Computed values

## In-Zn-O in the amorphous phase (In:Zn at. ratio 1:1), metal atom (of those within 4 Å) whose 1s level changes most at interstitial H (charge +1)
HSE06 on r²SCAN geometries results
remark: such values missed their lab check; a learned potential made the glass; some sites aren't minima in HSE06; some sites include a lasting rearrangement of the glass
⁶⁷Zn nuclear quadrupole coupling constant C_Q (mean absolute value, 14 sites with Zn in that position): 28.2 MHz
lower end of the range of ⁶⁷Zn C_Q magnitudes across 14 sites occupied by zinc: 10.5 MHz
⁶⁷Zn NMR quadrupolar coupling magnitude abs(C_Q), highest of 14 Zn sites: 54.7 MHz
standard deviation (1σ) of the magnitude of the ⁶⁷Zn quadrupolar coupling constant C_Q over 14 Zn sites: 12.9 MHz

## Ga-Zn-O in the amorphous phase (Ga:Zn at. ratio 1:2), nearest metal to an H on metal at an O vacancy holding two H (charge 0)
LAK on r²SCAN geometries results
remark: such values missed their lab check; a learned potential made the glass; some sites include a lasting rearrangement of the glass
⁶⁷Zn nuclear quadrupole coupling constant C_Q (mean absolute value, 7 sites with Zn in that position): 25.7 MHz
lower end of the range of ⁶⁷Zn C_Q magnitudes across 7 sites occupied by zinc: 14.0 MHz
⁶⁷Zn NMR quadrupolar coupling magnitude abs(C_Q), highest of 7 Zn sites: 52.6 MHz
standard deviation (1σ) of the magnitude of the ⁶⁷Zn quadrupolar coupling constant C_Q over 7 Zn sites: 12.9 MHz
magnitude of the ⁷¹Ga quadrupole coupling constant C_Q, averaged over 7 sites where the metal is Ga: 17.0 MHz
minimum magnitude of C_Q(⁷¹Ga) over 7 such Ga sites: 11.6 MHz